[RPBE//r2SCAN+rVV10] (10-10) face of α-quartz SiO2 carrying 7.6 vicinal silanol groups per nm², etch step (*O)3Si(OH) + HF(g) → (*O)2SiF(OH) + *OH (HF breaking the Si-O back bond), 1.31 nm² cell (remark: not checked against measurements): ΔE_ads prior to reaction (< 0 when bound) = -0.32 eV
[HSE06-D3(BJ)//r2SCAN+rVV10] (2×1)-reconstructed Si(100) surface with each dimer atom capped by a single Cl, etch step (*Si)2(*SiCl)Si• + PF5(g) → (*Si)2(*SiCl)SiF + PF4(g) (the dangling bond taking F from PF5), 1.18 nm² cell (remark: not checked against measurements): ΔE_ads prior to reaction (< 0 when bound) = -0.25 eV, E_rxn (non-interacting products minus non-interacting reactants) = -0.10 eV, reaction energy before product desorption (relative to isolated reactants) = -0.36 eV, desorption energy of the gas-phase product = 0.26 eV
[HSE06-D3(BJ)//r2SCAN+rVV10] amorphous InGaZnO4 surface with 6.9 OH groups per square nanometer, reaction O-H* + In(NMe2)3 → O-In(NMe2)2* + HNMe2 (first ligand exchange), 1.16 nm² cell (remark: not checked against measurements; one patch of a glass that a learned potential made): ΔE_ads of the pre-reaction complex (negative when bound) = -3.16 eV, E_rxn (non-interacting reactants to non-interacting products) = -1.83 eV, E_rxn at the preferred site among those considered (non-interacting reactants to non-interacting products) = -2.55 eV, reaction energy ΔE_r before product desorption, referenced to the separated reactants = -2.55 eV, gaseous product desorption energy = 0.73 eV
[HSE06-D3(BJ)//r2SCAN+rVV10] unpassivated InP(110) surface, reaction ZnEt2 → ZnEt* + Et* (dissociative adsorption), 1.47 nm² cell (remark: not checked against measurements): adsorption energy of the reactant before it reacts (negative values mean binding) = -1.28 eV, overall reaction energy, from the separated reactants to the product = -1.64 eV, reaction energy at the most stable site found, from separated reactants to product = -1.73 eV
[HSE06-D3(BJ)//r2SCAN+rVV10 with a ωB97M-V cluster correction] H-Ge(110) surface with each top Ge atom singly terminated, etch step (*Ge)(*GeH)2GeCl + HCl(g) → (*GeH)2GeCl2 + *GeH (HCl breaking the Ge-Ge back bond), 1.36 nm² cell (remark: not checked against measurements): ΔE_ads prior to reaction (< 0 when bound) = -0.20 eV, energy of the product state with respect to the non-interacting reactants = -0.07 eV
[RPBE//r2SCAN+rVV10] hydroxylated α-Al2O3(0001), with 5.1 terminal OH and 5.1 bridging OH per nm², reaction O-H* + Si2Cl6 → O-Si(SiCl3)Cl2* + HCl (first ligand exchange; SiCl3 = trichlorosilyl), 1.37 nm² cell (remark: not checked against measurements): ΔE_ads of the pre-reaction complex (negative when bound) = 0.82 eV, E_rxn (non-interacting reactants to non-interacting products) = -0.07 eV, E_rxn at the preferred site among those considered (non-interacting reactants to non-interacting products) = -0.03 eV, reaction energy ΔE_r before product desorption, referenced to the separated reactants = 0.47 eV, gaseous product desorption energy = -0.54 eV
[r2SCAN+rVV10] β-Si3N4(0001) with NH2 at 6.0 × 10¹⁴ cm⁻² and NH at 6.0 × 10¹⁴ cm⁻², reaction Si-N-H* + TaCl5 → Si-N-TaCl4* + HCl (next cycle's ligand exchange; following N-H* + SiCl4 → N-SiCl3* + HCl and then N-SiCl3* + NH3 → N-SiCl2(NH2)* + HCl and then N-SiCl2(NH2)* + NH3 → N-SiCl(NH2)2* + HCl and then N-SiCl(NH2)2* + NH3 → N-Si(NH2)3* + HCl; the grafted Si is bonded to one NH of the surface), 1.50 nm² cell (remark: not checked against measurements): ΔE_ads of the pre-reaction complex (negative when bound) = -1.86 eV, E_rxn (non-interacting reactants to non-interacting products) = -0.67 eV, E_rxn at the preferred site among those considered (non-interacting reactants to non-interacting products) = -0.78 eV, reaction energy ΔE_r before product desorption, referenced to the separated reactants = -1.04 eV, gaseous product desorption energy = 0.37 eV
[r2SCAN+rVV10] clean (10-10) facet of wurtzite-phase ZnO, reaction AlMe3 → AlMe2* + Me* (dissociative adsorption), 1.34 nm² cell (remark: not checked against measurements): adsorption energy of the reactant before it reacts (negative values mean binding) = -2.48 eV, overall reaction energy, from the separated reactants to the product = -1.27 eV, reaction energy at the most stable site found, from separated reactants to product = -2.86 eV
[HSE06-D3(BJ)//r2SCAN+rVV10] fluorinated rutile GeO2(110) with 5.6 terminal and 5.6 bridging F per nm², etch step *GeF + HCl(g) → *GeF-Cl + H (on 1 O) (HCl splitting its H-Cl bond), 1.07 nm² cell (remark: not checked against measurements; sensitive to the slab's thickness): ΔE_ads prior to reaction (< 0 when bound) = -0.27 eV
[RPBE//r2SCAN+rVV10] bare Cu(110), reaction NH3 → NH2* + H* (dissociative adsorption), 1.08 nm² cell (remark: not checked against measurements): adsorption energy of the reactant before it reacts (negative values mean binding) = -0.42 eV, overall reaction energy, from the separated reactants to the product = 0.11 eV, reaction energy at the most stable site found, from separated reactants to product = -0.09 eV
[HSE06-D3(BJ)//r2SCAN+rVV10] bare (111) surface of cubic bixbyite In2O3, etch step CF3I(g) → CF3 (on 1 O) + I (on 3 In) (CF3I breaking its C-I bond), 1.78 nm² cell (remark: not checked against measurements): ΔE_ads prior to reaction (< 0 when bound) = -0.85 eV, energy of the product state with respect to the non-interacting reactants = -3.83 eV
[HSE06-D3(BJ)//r2SCAN+rVV10] bare 4H-SiC(11-20), etch step CCl4(g) → CCl3 (on 1 Si) + Cl (on 1 Si), where the CCl3 is held only through its Cl, with no bond from its C to the surface (CCl4 breaking its C-Cl bond), 1.07 nm² cell (remark: not checked against measurements): ΔE_ads before reaction (negative if bound) = -0.93 eV
[rev-vdW-DF2//r2SCAN+rVV10] pristine anatase TiO2(001), etch step CCl4(g) → CCl3 (near the surface, with no covalent bond to it) + Cl (on 1 Ti), with the surface's Ti-O and Ti-O parted, where the CCl3 is held as a cation (CCl4 breaking its C-Cl bond), 1.28 nm² cell (remark: not checked against measurements; the surface is metastable, as it has a lower form): ΔE_ads before reaction (negative if bound) = -0.48 eV, reaction energy ΔE_r from the isolated reactants to the product = 0.04 eV
[HSE06-D3(BJ)//r2SCAN+rVV10] fluorinated monoclinic HfO2(-111), with 18.3 F per nm², ligand transfer F* + PCl3 → Cl* + PFCl2, which hands Cl to a top Hf atom (originally bonded to 5 F and 3 O), 1.31 nm² cell (remark: not checked against measurements; the starting site has a lower form; the surface is metastable, as it has a lower form): ΔE_ads before reaction (negative if bound) = -0.67 eV, ΔE from separated reactants to adsorbed products, prior to desorption = 0.07 eV, overall reaction energy for the lowest-energy surface structure found, separated reactants to separated products = 0.05 eV
[RPBE//r2SCAN+rVV10] LaF3 (0001) surface, ligand transfer F* + BBr3 → Br* + BFBr2, which hands Br to a top La atom (originally bonded to 9 F), 1.33 nm² cell (remark: not checked against measurements): ΔE_ads before reaction (negative if bound) = -0.08 eV, energy of the separated products relative to the separated reactants = -0.58 eV, ΔE from separated reactants to adsorbed products, prior to desorption = -0.69 eV, E_des of the gaseous product = 0.11 eV
[HSE06-D3(BJ)//r2SCAN+rVV10] clean GaAs(110), strained by +1.5% in its plane, reaction AsH3(g) → AsH2* + H* (dissociative adsorption; AsH2 goes to the Ga atom and H to the As atom) at two bonded surface atoms (bare Ga and bare As), 1.39 nm² cell (remark: not checked against measurements): adsorption energy of the reactant before it reacts (negative values mean binding) = -0.84 eV, overall reaction energy, from the separated reactants to the product = -0.95 eV
[rev-vdW-DF2//r2SCAN+rVV10] clean GaP(110) slab, etch step CH2F2(g) → CH2F (on 1 P) + F (on 1 Ga) (CH2F2 breaking its C-F bond), 1.25 nm² cell (remark: not checked against measurements): ΔE_ads before reaction (negative if bound) = -0.30 eV, reaction energy ΔE_r from the isolated reactants to the product = -1.18 eV
[HSE06-D3(BJ)//r2SCAN+rVV10] clean (110) facet of GaSb, etch step *SbH + HBr(g) → Br (on 1 Ga) + *SbH-H (HBr splitting its H-Br bond; once the site has reacted with 1 HBr), 1.58 nm² cell (remark: not checked against measurements): ΔE_ads prior to reaction (< 0 when bound) = -0.81 eV, energy of the product state with respect to the non-interacting reactants = -0.69 eV
[ωB97M-V//r2SCAN+rVV10] CoCl2 (10-14) surface, ligand transfer Cl* + CF3COOH → CF3COO* + HCl, which hands CF3COO to a top Co atom (originally bonded to 5 Cl), 1.49 nm² cell (remark: not checked against measurements): ΔE_ads before reaction (negative if bound) = -0.85 eV, energy of the separated products relative to the separated reactants = 0.34 eV, ΔE from separated reactants to adsorbed products, prior to desorption = -0.09 eV, E_des of the gaseous product = 0.43 eV, overall reaction energy for the lowest-energy surface structure found, separated reactants to separated products = 0.19 eV
[HSE06-D3(BJ)//r2SCAN+rVV10] unpassivated AlN(10-10) surface, reaction MeOH → OMe* + H* (dissociative adsorption), 0.93 nm² cell (remark: not checked against measurements): adsorption energy of the reactant before it reacts (negative values mean binding) = -1.60 eV, overall reaction energy, from the separated reactants to the product = -3.11 eV
[HSE06-D3(BJ)//r2SCAN+rVV10] clean InAs(110) slab, etch step *InBr + Br2(g) → *InBr-Br + Br (on 1 As), where Br is shared with In (Br2 splitting its Br-Br bond; once the site has reacted with 1 Br2), 1.57 nm² cell (remark: not checked against measurements): ΔE_ads before reaction (negative if bound) = -1.03 eV
[HSE06-D3(BJ)//r2SCAN+rVV10] Si0.5Ge0.5(100)-(2×1), with one H on each dimer atom, etch step (*GeH)(*Si)2SiH + HF(g) → (*Si)2SiHF + *GeH2 (HF breaking the Si-Ge dimer bond), at the Si that starts bonded to H at 1.49, Si at 2.35, Si at 2.36 and Ge at 2.46 Å, whose 2.46 Å bond breaks, 1.22 nm² cell (remark: not checked against measurements; one random arrangement of the alloy): ΔE_ads prior to reaction (< 0 when bound) = -0.20 eV
[RPBE//r2SCAN+rVV10] six-coordinated surface site of ScF3(100), ligand transfer F* + AlCl(CH3)2 → Cl* + AlF(CH3)2, which hands Cl to a top Sc atom (originally bonded to 6 F), 1.62 nm² cell (remark: not checked against measurements): ΔE_ads before reaction (negative if bound) = -0.89 eV, energy of the separated products relative to the separated reactants = 0.11 eV, ΔE from separated reactants to adsorbed products, prior to desorption = -1.25 eV, E_des of the gaseous product = 1.37 eV